First-principles data

## Ta3W2Cr3N4 (#99), biaxial ε∥ = -1.2%, (001) plane
GGA-PBE results
volume: 11.3 Å3/atom

## GdAu2 (P6/mmm), at 3 GPa
rSCAN results
volume: 21.3 Å3/atom

## Ga3AlB2N6 (#8), at 4 gigapascals
PET-OMAD-S (machine-learned potential) results
volume: 9.2 Å3/atom

## Au2Ag2SnSb (#25)
GGA-PBE results
volume: 23.7 Å3/atom

## Ni3AgN (#221)
PET-OMat-S (machine-learned potential) results
volume: 11.1 Å3/atom

## Sn2Pb3Ge5 (#119)
GGA-PBEsol results
volume: 30.4 Å3/atom

## ordered Sn0.75Si0.25 (#160)
MACE-MPA-0 (machine-learned potential) results
volume: 31.1 Å3/atom

## Ag2Nb3S6Te (#38)
GGA-PBEsol results
volume: 18.9 Å3/atom

## LaYAl2O6 (#155), -1% axial strain in the [0001] direction
PET-MAD-S 1.6 (machine-learned potential) results
volume: 10.5 Å3/atom

## Ru3Pt (#221)
GGA-PBE results
volume: 14.2 Å3/atom

## Ba2SrSi6N2O12 (#143), at 6 gigapascals
GGA-PBEsol results
volume: 12.4 Å3/atom

## Ba2TaSnO6 (#123)
GGA-PBEsol results
volume: 14.9 Å3/atom

## Ge2Si3 (R-3m)
GFN1-xTB (tight binding) results
volume: 22.9 Å3/atom

## Nd3Mn8Sn4 (P63mc)
GGA-PBE results
volume: 19.2 Å3/atom

## BaSrHf2O6 (#123), biaxial ε∥ = +1.5%, (001) plane
GGA-PBEsol results
volume: 14.3 Å3/atom

## GaB2N2P (#156)
MACE-MPA-0 (machine-learned potential) results
volume: 9.8 Å3/atom